* SiMe3(NHSiMe3) adsorbed on bare TiN(111), ending in Ti, 0.68 intact molecules per nm²: rev-vdW-DF2 (remark: at best metastable, as a reacted form is lower in r2SCAN+rVV10) shortest interfacial N-Ti bond, adsorbate N to substrate Ti 2.41 angstrom